r2SCAN+rVV10 with HSE06 band edges run on Cmcm TiSi2(010)/R-3c ScBO3(10-14) (remark: this method failed a lab check: a barrier's change between two metals on one substrate) finished: electron barrier height = 1.50 eV, hole barrier height = 4.81 eV
r2SCAN with HSE06 band edges run on TaNi2 on GaAs(001) (remark: this method failed its lab check) finished: electron barrier height = 0.74 eV, hole barrier height = 0.49 eV
r2SCAN with HSE06 band edges run on YRh/InAlAs2(001) metal-semiconductor junction (remark: this method failed its lab check) finished: electron barrier height = 0.20 eV, hole barrier height = 1.16 eV
r2SCAN with HSE06 band edges run on CoGa3/Ge(001) metal-semiconductor junction (remark: this method failed its lab check) finished: electron barrier height = 0.49 eV, hole barrier height = 0.16 eV
r2SCAN+rVV10 with HSE06 band edges run on Imm2 Cu2SnTe3(121)/Pnma Mg2SiO4(100) (remark: this method failed a lab check: a barrier's change between two metals on one substrate) finished: electron barrier height = 3.13 eV, hole barrier height = 3.65 eV
r2SCAN with HSE06 band edges run on Au3Cu on Si(001) (remark: this method failed its lab check) finished: electron barrier height = 0.65 eV, hole barrier height = 0.46 eV
r2SCAN+rVV10 with HSE06 band edges run on Fm-3m Pb(100)/P3_121 GeO2(10-11) (remark: this method failed a lab check: a barrier's change between two metals on one substrate) finished: electron barrier height = 1.16 eV, hole barrier height = 4.27 eV
r2SCAN with HSE06 band edges run on MgIn on 4H-SiC(000-1) (remark: this method failed its lab check) finished: electron barrier height = 1.26 eV, hole barrier height = 1.88 eV
DFT-HSE06 run on NiSi2(001) contact to Si(001) with selenium substituted for silicon at the interface, 1.69·10¹⁴ at./cm² (remark: a lone dopant may differ; an idealized interface; the same calculation in r2SCAN failed its lab check) finished: electron barrier height = 0.30 eV, Schottky barrier height for holes = 0.85 eV
r2SCAN+rVV10 with HSE06 band edges run on Sn(100) bonded to MgGa2O4(001) finished: electron barrier height = 1.53 eV
r2SCAN with hybrid band edges run on a-Sc2O3–GaAs interface (remark: a learned potential made the glass; this method failed its lab check) finished: conduction band offset (Sc2O3 relative to GaAs) = 1.903 eV, valence band offset (hole barrier) = 2.642 eV
r2SCAN+rVV10 with HSE06 band edges run on Pd(111) on BaO-ended BaZrO3(001) (cubic perovskite structure) finished: electron barrier height = 2.60 eV
r2SCAN with HSE06 band edges run on PdSn3/β-Ga2O3(100) metal-semiconductor junction (remark: this method failed its lab check) finished: electron barrier height = 0.45 eV, hole barrier height = 3.73 eV
r2SCAN+rVV10 with HSE06 band edges run on Fd-3m YIr2(110)/Pnma GeSe(001) (remark: this method failed a lab check: a barrier's change between two metals on one substrate) finished: electron barrier height = 1.01 eV, hole barrier height = 0.32 eV
r2SCAN+rVV10 with HSE06 band edges run on I4/mmm In(110) on Cmc21 Ge2ON2(110) (remark: this method failed a lab check: a barrier's change between two metals on one substrate) finished: electron barrier height = 1.05 eV, hole barrier height = 3.41 eV
r2SCAN with HSE06 band edges run on Sb/GaP(110) metal-semiconductor junction (remark: this method failed a lab check: a barrier's change between two contacts on one III–V crystal; this method failed a lab check: a barrier's change between two nitrides or other such compounds on Si or Ge) finished: electron barrier height = 1.13 eV, hole barrier height = 1.11 eV